{"compound": "LuCr2AlO6", "space_group": "No. 146", "method": "PBEsol", "Voigt–Reuss–Hill shear modulus [GPa]": 96.41, "isotropic Young's modulus in the Voigt–Reuss–Hill (VRH) scheme [GPa]": 250.9, "c11 [GPa]": 351.4, "c12 [GPa]": 172.9, "c13 [GPa]": 145.3, "c33 [GPa]": 283.8}
{"compound": "PdAu5Zn4", "space_group": "No. 65", "method": "PET-OMat-S (machine-learned potential)", "Voigt–Reuss–Hill shear modulus [GPa]": 21.24, "isotropic Young's modulus in the Voigt–Reuss–Hill (VRH) scheme [GPa]": 60.19, "Poisson's ratio (Hill)": 0.417, "polycrystalline longitudinal sound velocity [km s⁻¹]": 3.275, "shear sound speed (polycrystalline) [km s⁻¹]": 1.238, "Debye temperature derived from elastic moduli [K]": 165.2}
{"compound": "Ba4Hg2AsP3", "space_group": "No. 1", "system": "P1-type order, 44% pairs of dissimilar atoms", "method": "MACE-MPA-0 (machine-learned potential)", "Voigt–Reuss–Hill shear modulus [GPa]": 17.89, "isotropic Young's modulus in the Voigt–Reuss–Hill (VRH) scheme [GPa]": 46.08, "highest Gamma-point phonon wavenumber of the calculated cell [cm-1]": 235.8, "relative energy vs. the Cm ordering with 44% heteroatomic pairs [meV per atom]": 3.786, "Poisson's ratio (Hill)": 0.288, "polycrystalline longitudinal sound velocity [km s⁻¹]": 3.205}
{"compound": "K2AgAuTe2", "space_group": "No. 187", "method": "HSE06", "Voigt–Reuss–Hill shear modulus [GPa]": 15.21, "isotropic Young's modulus in the Voigt–Reuss–Hill (VRH) scheme [GPa]": 38.46, "c11 [GPa]": 79.05, "c12 [GPa]": 37.39, "c13 [GPa]": 9.07, "c33 [GPa]": 25.95}
{"compound": "RbCs5As2", "space_group": "P3m1", "method": "MACE-MPA-0 (machine-learned potential)", "Voigt–Reuss–Hill shear modulus [GPa]": 2.63, "isotropic Young's modulus in the Voigt–Reuss–Hill (VRH) scheme [GPa]": 7.23, "c11 [GPa]": 13.45, "c12 [GPa]": 11.31, "c13 [GPa]": 3.92, "c33 [GPa]": 20.52}
{"compound": "cadmium metasilicate (CdSiO3)", "space_group": "No. 148", "system": "using the ZnSiO3 cell parameters", "method": "PET-OMat-S (machine-learned potential)", "Voigt–Reuss–Hill shear modulus [GPa]": 88.12, "isotropic Young's modulus in the Voigt–Reuss–Hill (VRH) scheme [GPa]": 241.2, "c11 [GPa]": 522.3, "c12 [GPa]": 262.2, "c13 [GPa]": 230.6, "c33 [GPa]": 340.3}
{"compound": "Sc2Rh4SnGe", "space_group": "P4/nmm", "method": "PBEsol", "Voigt–Reuss–Hill shear modulus [GPa]": 77.47, "isotropic Young's modulus in the Voigt–Reuss–Hill (VRH) scheme [GPa]": 203.6, "c11 [GPa]": 261.8, "c12 [GPa]": 136.8, "c13 [GPa]": 149.6, "c33 [GPa]": 244.7}
{"compound": "Ti6Co5Cu", "space_group": "No. 71", "method": "EAM (force field)", "Voigt–Reuss–Hill shear modulus [GPa]": 30.20, "isotropic Young's modulus in the Voigt–Reuss–Hill (VRH) scheme [GPa]": 83.91, "Poisson's ratio (Hill)": 0.389, "polycrystalline longitudinal sound velocity [km s⁻¹]": 5.158, "shear sound speed (polycrystalline) [km s⁻¹]": 2.196, "Debye temperature derived from elastic moduli [K]": 304.7}